Simulation summary

* Ba<sub>2</sub>Zr<sub>6</sub>BCl<sub>17</sub> in No. 87, at 600 K: r2SCAN+rVV10 cubic forces at classical thermal displacements percent of harmonic 24, four phonon percent of heat carrying phonons scattering 26, tunnelling percent of conductivity 45
* lithium copper oxide LiCuO in No. 139, at 300 K: r²SCAN cubic forces at classical thermal displacements percent of harmonic 22, four phonon percent of heat carrying phonons scattering 15, tunnelling percent of conductivity 4